First-principles data

rev-vdW-DF2 gives triethylaluminium adsorbed on bare palladium (111) (coverage 0.95 per nm², reacted: split into AlC2H5 (on Pd) and 2 × C2H5 (on Pd), 2 Al-C bonds opened) (remark: the same calculation in r2SCAN+rVV10 missed its lab check; counts from the monomer, though the vapour can be largely dimers; other products may be lower) a reactive adsorption energy from the gas (negative if exothermic) of -3.13 eV. r2SCAN predicts that a •In≡As2O dangling bond with an added F, near the Al₂O₃/InAs(001) interface with In termination (0.5 Å from interface 2 on the InAs side, bottom cation-terminated InAs(001) surface in contact with Al₂O₃) (remark: one site in one model; a nearby site is lower; a lower state of another sort isn't counted; the site was built around H, so may be tight; a lower structure may be missing; the passivant also bonds to other atoms; includes a wider rearrangement of the stack; not checked against measurements) has a passivation energy ΔE_pass w.r.t. molecular F₂ at EF − E_VBM = Eg/2 in InAs (< 0 if exothermic) of -3.36 eV and a passivation energy ΔE_pass with HF as precursor and 1/2 H₂ as by-product (negative = exothermic), EF at midgap of InAs of -0.54 eV. RPBE//rev-vdW-DF2 predicts that the reaction O2* → 2 O* on Rh(111) precovered with 9.9 O per nm² (1.01 nm² cell) (remark: the layer rearranges into a higher form than its reference, and a lower one may exist; the search may have missed a lower arrangement of the layer) has a reverse reaction barrier with respect to separately adsorbed products of 1.88 eV. transition-state theory on HSE06-D3(BJ)//r2SCAN+rVV10 predicts that the reaction SiH3Cl(g) → SiH2Cl* + H* (dissociative adsorption) at two top atoms that face each other across a trough (bare Si and bare Si) on Si(110) with H termination away from the reaction site (lateral cell area of 1.25 nm²) (remark: r2SCAN+rVV10 missed its lab check on barriers) has a decadic logarithm of the rate per available site in 1/s, from the gas phase over the barrier, at 1 Torr and 400 °C of 4.0, a decadic logarithm of the rate per available site in 1/s, from the gas phase over the barrier, at 1 Torr and 600 °C of 3.7, a decadic logarithm of the rate per available site in 1/s, from the gas phase over the barrier, at 1 Torr and 800 °C of 3.6, a decadic logarithm of the rate per available site in 1/s, from the gas phase over the barrier, at 1 Torr and 1000 °C of 3.5, a log10 of the rate coefficient in s⁻¹ for crossing the barrier out of the adsorbed state at 400 °C of 11.2 and a log10 of the rate coefficient in s⁻¹ for crossing the barrier out of the adsorbed state at 600 °C of 11.4. r2SCAN gives the (Be_Ga–C_O) defect complex in beta-gallium(III) oxide (charge +1, at a 4-fold site of Ga, 4-fold site of Ga and a 3-fold site of O, C1 symmetry, atom: the defect's Be, with 2 O and 1 C as neighbours) a largest principal self-force constant with all other atoms frozen of 28.8 eV/Å², an on-site IFC (intermediate axis, other atoms fixed) of 23.2 eV/Å² and a smallest eigenvalue of the on-site force-constant matrix with all other atoms held fixed of 6.67 eV/Å². HSE06 on r2SCAN geometries predicts that a Zn atom (bonded to 5 O; to 4 O without the defect; 2.40 Å from the defect) at interstitial H (charge -1; as a hydroxyl; nearest metals Zn at 2.4 Å, In at 2.5 Å, Zn at 2.8 Å, Zn at 2.8 Å and Zn at 2.9 Å) in amorphous In-Zn oxide (In:Zn = 2:1) (remark: such values missed their lab check; a learned potential made the glass; it may ionize in a larger cell; metals trap two of the electrons, and in HSE06 such forms are almost never as stable as charge +1; includes a lasting rearrangement of the glass) has an electric quadrupole interaction constant C_Q(⁶⁷Zn) of 27.4 MHz. LAK on r2SCAN geometries predicts that an O atom (bonded to 2 In and 2 Zn; 3.80 Å from the defect) at interstitial H (charge +1; as a hydroxyl; nearest metals Zn at 2.4 Å, Zn at 2.4 Å, In at 2.5 Å, In at 2.6 Å and In at 2.7 Å) in amorphous In-Ga-Zn oxide (In:Ga:Zn = 2:1:3) (remark: such values missed their lab check; a learned potential made the glass) has a ¹⁷O QCC (C_Q) of 1.97 MHz. HSE06 gives Ti on Mo's site in 2H-MoS2 in P63/mmc (remark: less sure for a partly filled d or f shell; this method missed its lab check) a (-1/-2) double acceptor level below the conduction band of 0.53 eV. HSE06 predicts that the (Cl_O–Y_Al) defect complex in corundum (aluminum oxide) (energetically preferred configuration in each charge state) (remark: the supercell may bias an open shell's anisotropy; not checked against measurements) has a linear strain dependence of the formation energy under in-plane biaxial tension on (001), defect charge +2, Fermi level pinned at the valence band edge of -538 meV/%, a strain derivative of the defect formation energy for uniaxial stress along [100] (tensile strain positive), charge state +2, EF at the VBM, minimum over defect orientations of -214 meV/% and a maximum strain derivative of the defect formation energy over orientations, uniaxial tension along [100], charge state +2, Fermi level at the VBM of -139 meV/%. optB88-vdW//rev-vdW-DF2 predicts that the reaction MoO2F2* → MoOF2* + O* on Mo(110) precovered with 10.7 Si per nm² (1.12 nm² cell) (remark: the same calculation in rev-vdW-DF2 missed its lab check on clean surfaces' barriers; the surface itself rearranges; an adsorbed state may be short-lived; the barrier may be too high, as the path starts above the reactants' lowest state) has an ETS − EIS, with the adsorbed reactant as initial state of 1.13 eV. LAK on r2SCAN geometries predicts that an O atom (bonded to 3 In at 2.04 to 2.16 Å) in amorphous oxide of In and Ga in the atomic ratio 1:1 (pristine structure from quench run 6) (remark: such values missed their lab check; a learned potential made the glass) has a ¹⁷O QCC (C_Q) of 4.86 MHz. r2SCAN gives F on O's site in cubic Y2O3 in Ia-3 (net spin 0 μB at charge +1 and 1 μB at charge 0) a generalised configuration coordinate offset ΔQ between the +1 and 0 charge states of 2.89 amu^½ Å and a maximum displacement of any atom between the q = +1 and q = 0 geometries of 0.17 angstrom. PBEsol on HSE06 geometries gives Ga on Al's site next to Zn on Al's site in wurtzite AlN in P63mc (charge +1, spin 1, about Cs symmetry) a sum of Al atomic spin populations of 0.05 electrons, a sum of Ga atomic spin populations of 0.00 electrons, a sum of N atomic spin populations of 1.84 electrons and a sum of Zn atomic spin populations of 0.11 electrons. PBEsol on HSE06 geometries predicts that the (Ga_Si–Ge_Si) defect complex in α-quartz silica (charge +1, spin 1, about C1 symmetry, nucleus: Si with 4 O at 1.58 to 1.70 Å, 3.57 Å from the atom with the most spin) (remark: not a gapped ground state in this method; the isotropic part lacks core polarization) has a ²⁹Si isotropic hyperfine coupling constant of 11.2 MHz and a b(²⁹Si) (A∥ = a + 2b) of 0.15 MHz. optB86b-vdW on r2SCAN geometries predicts that migration of the Ni interstitial in ditungsten nitride in No. 141 (remark: not checked against measurements; the host's order may not be its lowest; a lower, disordered structure isn't counted) has an activation energy for migration in three dimensions of 2.50 eV and a transition-state solution energy of Ni, highest saddle, vs. elemental bulk Ni of 5.34 eV. rev-vdW-DF2 predicts that the band of the N-H stretch of NH bonded to Hf and Si (one mode per cell) at the reacting site after the step N-H* + HfCl4 → N-HfCl3* + HCl on amorphous Si3N4 with 4.3 NH2 and 4.3 NH per nm² (1.2 nm² cell) (remark: such values missed their lab check in r2SCAN+rVV10; one small patch, and a learned potential made the glass; the product may have lower forms) has a harmonic frequency of 3431 cm^-1. r2SCAN molecular dynamics gives a recoiling S atom in WS2 (2H polytype, bonded to 3 W, 150-atom cell at 0 K, at r2SCAN+rVV10's lattice, kicked about 3° off [0001], 47° from pointing at a bonded neighbour, on a line that passes 0.2 Å from the S atom 3.1 Å ahead) (remark: may be off, as a trajectory didn't conserve energy well) a maximum kinetic energy of any atom other than the PKA at a recoil energy of 35.7 eV of 18.9 eV. ωB97M-V/C-PCM//B3LYP-D4 predicts that Ta–N bond scission by H₃PO₄(aq) in the TaO(OH)₂-NHTaO(OH)₂ cluster model of an oxidized Ta nitride surface (3 additional explicit H₂O, etchant at 1 mol L⁻¹, path starting with binding of the new group at the metal center) (remark: this method missed its lab check; the change with temperature is unreliable; another path, with a much lower barrier, may be taken instead; rough, as its top isn't a saddle; the metal has fewer neighbors than in many solids, so may react far more easily than its film; the metal may hold too few waters; ωB97M-V's barriers on metals are below measured ones; forms with a further bridge, which can be much lower, were left out) has a log10 of the pseudo-first-order Eyring rate constant per bond in s⁻¹ at 80 °C and 1 mol/L etchant of 4.7 and a log10 of the pseudo-first-order Eyring rate constant per bond in s⁻¹ at 160 °C and 1 mol/L etchant of 6.4. rev-vdW-DF2 predicts that Bi-substitutional Sb in freestanding ML BiOCl (remark: such values missed their lab check) has a (0/-2) transition level above the valence band of 3.58 eV, a (0/-2) transition level below the conduction band of -0.83 eV, a (0/-2) charge transition level relative to the vacuum level of -4.08 eV, a (+2/0) transition level above the valence band of 0.38 eV, a (+2/0) transition level below the conduction band of 2.37 eV and a (+2/0) charge transition level relative to the vacuum level of -7.28 eV. harmonic transition-state theory on rev-vdW-DF2 predicts that the reaction SiH4* → SiH3* + H* on Si-terminated C54-TiSi2(111) precovered with 10.3 CH3 per nm² (1.36 nm² cell) (remark: this method missed its lab check on clean surfaces' barriers; the surface itself rearranges; the layer has a lower arrangement that the search missed; may include a further rebuilding of the surface) has a log10 k_fwd (s⁻¹) at 200 °C of 1.0, a log10 k_fwd (s⁻¹) at 300 °C of 2.5 and a log10 k_fwd (s⁻¹) at 400 °C of 3.6. r2SCAN on HSE06 geometries predicts that the (Cu_Zn–N_O) defect complex in zinc oxide (charge -1, spin 1/2, about C3v symmetry, nucleus: Zn with 1 N at 1.92 Å and 3 O at 2.01 to 2.03 Å, 3.09 Å from the atom with the most spin, mean of 3 alike) has a zinc-67 nuclear quadrupole coupling constant (NQCC) of -22.2 MHz and an integrated spin magnetization in the atom's Voronoi volume of 0.010 electrons. r2SCAN on HSE06 geometries predicts that the (Cl_C–Nᵢ) defect complex in 4H-silicon carbide in No. 186 (4H polytype, charge -1, spin 1/2, on the hexagonal site of C, about Cs symmetry, nucleus: C with 4 Si at 1.83 to 1.90 Å, 1.9 Å from the atom with the most spin, mean of 3 alike) (remark: in a test radical the isotropic part was over 25% off the all-electron value) has an isotropic ¹³C hyperfine coupling constant of 58.0 MHz and an anisotropic ¹³C HFC A_aniso (A∥ = A_iso + 2A_aniso) of 4.63 MHz. r2SCAN ΔSCF on r2SCAN+rVV10 geometries gives a surface W atom (bonded to 2 O and 10 W, and to O of the adsorbate; 1.1 Å below the adsorbate-free surface's top heavy atom) beside the adsorbed product of the step H2O → OH* + H* (H2O dissociates at a bond to H) on W(110), with half a layer of O in threefold hollows (2×1) (coverage 0.88 per nm²) (remark: its lab check passed, but had no case like this; the product may have lower forms) a W 4f7/2 BE (vs. EF, one-point calibration to experiment) of 31.94 eV, a ΔBE(W 4f7/2) vs. the substrate peak of 0.55 eV, an initial-state contribution to the substrate-referenced tungsten 4f7/2 binding-energy shift of 0.68 eV and a relaxation contribution to the W 4f7/2 chemical shift with respect to the substrate peak of -0.13 eV. harmonic transition-state theory on RPBE//rev-vdW-DF2 predicts that the decomposition of chemisorbed or physisorbed N(CH₃)₃ to surface-bound CH₃N(CH₂)CH₃ and H on Al/Ru-terminated RuAl(110) has a log10 k_fwd (s⁻¹) at 200 °C of 5.9, a log10 k_fwd (s⁻¹) at 300 °C of 7.1, a log10 k_fwd (s⁻¹) at 400 °C of 7.9, a log10 of the reverse rate constant in s⁻¹ at 300 °C, per site at unit coverages of 5.6 and a common logarithm of the reaction probability per molecule striking the surface from the gas at 300 °C of -9.4. ωB97M-V/SMD//B3LYP-D4 predicts that the aqueous Si-Si cleavage reaction between HF and the Si(OH)₃-SiH₂F cluster model of silicon (3 additional explicit water molecules, 1 M etchant, associative mechanism) (remark: this method missed its lab check) has a product-complex free energy at 25 °C, referenced to the free reactants of -126.7 kJ/mol. HSE06 on r2SCAN geometries predicts that an H atom (neighbours Ga at 1.66 Å (which has 3 O), In at 2.19 Å (5 O), In at 2.44 Å (5 O); nearest O at 2.66 and 2.84 Å) at an O vacancy holding two H (charge +2; as one H on metal and a hydroxyl; the missing O was bonded to 2 In and 2 Ga; nearest metals Ga at 1.9 Å, In at 2.2 Å, In at 2.3 Å, Ga at 3.3 Å and Ga at 3.5 Å) in amorphous oxide of In and Ga in the atomic ratio 2:1 (remark: such values missed their lab check, which had only other elements; a learned potential made the glass) has a nuclear quadrupole coupling constant C_Q of ²H of 0.056 MHz and an asymmetry ηQ of the quadrupole coupling tensor of 0.50. B3LYP-D4/C-PCM gives TS3 (aqueous Si–O cleavage by HF₂⁻, Si(OSiH₃)F₂-OSiH₃ cluster model of SiO₂) (4 further explicit waters, etchant at 1 mol/L, associative path; at this point: H transfer) a length of the Si–O bond to the leaving group of 1.857 angstrom and an imag. freq. (abs. value) of 486 cm^-1. PBEsol on r2SCAN geometries gives Fe_Mo in trimolybdenum silicide in No. 223 (remark: not checked against measurements) a heat of solution of iron (references: bulk Fe and bulk Mo) of 0.88 eV. r2SCAN predicts that a single O atom inserted into amorphous W₂N (single cell, lowest-energy site, W neighbors at 2.09, 2.16, 2.22 and 2.25 Å) (remark: a most stable site has a host atom moved to another place, and a lower one may have been missed; a learned potential made the glass) has a vibrational frequency ν_min of O (lowest of 3 modes, fixed host) of 299 cm^-1, an O vibrational frequency (host atoms fixed, middle of three modes) of 391 cm^-1 and a ν_max of the three O modes (host fixed) of 528 cm^-1. RPBE predicts that the (Cᵢ–V_Al) defect complex in HfAl in No. 63 (in a hole beside the vacant site) (remark: not checked against measurements; a lower pair with a displaced host atom isn't counted) has a relative formation energy of C (most stable site = 0) under extreme Hf-rich conditions, at which a native defect forms at no energy cost of 1.20 eV, a relative formation energy of C (most stable site = 0) under extreme Al-rich conditions, at which a native defect forms at no energy cost of 2.38 eV and an E_f − E_f,min for C sites at mid-range chemical potentials of 1.79 eV. r2SCAN predicts that the (In_Ga–Fᵢ) defect complex in gallium nitride (q = -1, point group Cs) (remark: further local modes may be missing) has an average distance between the defect F atom and 3 neighboring Ga atoms of 2.005 angstrom and a net integrated spin magnetization of 0 μB. harmonic transition-state theory on r2SCAN+rVV10//rev-vdW-DF2 gives the reaction CCCHCC* → CCHCC* + C* on Al/Cu-terminated θ-CuAl2(101) (remark: the same calculation in rev-vdW-DF2 missed its lab check on barriers; the saddle has no imaginary mode on a rigid slab; the barrier may be too low, as DFT didn't follow the whole path) a log10 k_fwd (s⁻¹) at 200 °C of -6.7, a log10 k_fwd (s⁻¹) at 300 °C of -3.2 and a log10 k_fwd (s⁻¹) at 400 °C of -0.8.